Computed values

At the PBEsol on HSE06 geometries level, the N_O-F_O associate in baddeleyite-type HfO₂ (charge +1, spin 1/2, on the O site with 3 Hf at a mean 2.08 Å and the O site with 3 Hf at a mean 2.08 Å, about C1 symmetry, nucleus: Hf with 6 O at 2.04 to 2.23 Å and 1 N at 2.12 Å, 2.12 Å from the atom with the most spin) (remark: this charge is never the stable one) shows a Voronoi spin population of the atom of -0.003 electrons.

According to HSE06, the N_O-B_Si associate in alpha-quartz SiO₂ [P3₂21, no. 154] (charge 0, spin 1, about C1 symmetry, nucleus: Si with 3 O at 1.59 to 1.60 Å and 1 N at 1.78 Å, 1.78 Å from the atom with the most spin) (remark: the ground state is unsure; HSE06, which gave the structure, may spread the hole too far) has a Voronoi spin population of the atom of 0.013 electrons, a net s-electron spin within the atom's projector augmented-wave sphere of -0.006 electrons, a p-orbital spin population in the atom's PAW sphere of -0.010 electrons and a N_d↑ − N_d↓ in the atom's PAW sphere of 0.008 electrons.

At the HSE06 level, the Pt_Si-Al_Si associate in diamond cubic Si (charge 0, spin 1/2, about C1 symmetry, nucleus: Si with 1 Pt at 2.34 Å and 3 Si at 2.34 to 2.39 Å, 4.02 Å from the atom with the most spin) shows a Voronoi spin population of the atom of 0.085 electrons, a net s-electron spin within the atom's projector augmented-wave sphere of 0.003 electrons, a p-orbital spin population in the atom's PAW sphere of 0.025 electrons and a N_d↑ − N_d↓ in the atom's PAW sphere of 0.004 electrons.

According to DD-PBE0 on HSE06 geometries, the Oᵢ-V_Si associate in β-Si₃N₄ [P6₃/m, no. 176] (charge -3, spin 1/2, about Cs symmetry, nucleus: Si with 4 N at 1.72 to 1.75 Å, 2.47 Å from the atom with the most spin, mean of 2 alike) has a Voronoi spin population of the atom of 0.015 electrons.

At the HSE06 level, a vacancy of C next to a vacancy of Si in 4H-SiC [P63mc] (4H polytype, charge -1, spin 1/2, on the quasi-cubic site of C and the quasi-cubic site of Si, about Cs symmetry, nucleus: Si with 4 C at 1.84 to 1.90 Å, 1.84 Å from the atom with the most spin) shows a Voronoi spin population of the atom of 0.010 electrons, a net s-electron spin within the atom's projector augmented-wave sphere of -0.003 electrons, a p-orbital spin population in the atom's PAW sphere of -0.008 electrons and a N_d↑ − N_d↓ in the atom's PAW sphere of 0.011 electrons.

According to r2SCAN on HSE06 geometries, the Hᵢ-V_O associate in HfZrO₄ (hafnium zirconium oxide) [Pc, no. 7] (polar orthorhombic phase, Hf and Zr in alternate (001) planes, charge -2, spin 1/2, on the O site with 1 Hf and 2 Zr at a mean 2.11 Å, about C1 symmetry, nucleus: Zr with 1 H at 2.10 Å and 6 O at 2.10 to 2.75 Å, 3.17 Å from the atom with the most spin) has a Voronoi spin population of the atom of 0.276 electrons.

At the PBEsol on HSE06 geometries level, the Bᵢ defect in zinc blende SiGe [F4̄3m, no. 216] (an ordered alloy, charge 0, spin 1/2, about Cs symmetry, nucleus: Si with 4 Ge at 2.32 to 2.41 Å, 2.32 Å from the atom with the most spin, mean of 2 alike) (remark: this charge is never the stable one) shows a Voronoi spin population of the atom of 0.034 electrons.

According to r2SCAN on HSE06 geometries, the V_O defect in cubic Y₂O₃ (charge +1, spin 1/2, about C1 symmetry, nucleus: Y with 5 O at 2.17 to 2.27 Å, 4.23 Å from the atom with the most spin) has a Voronoi spin population of the atom of 0.172 electrons.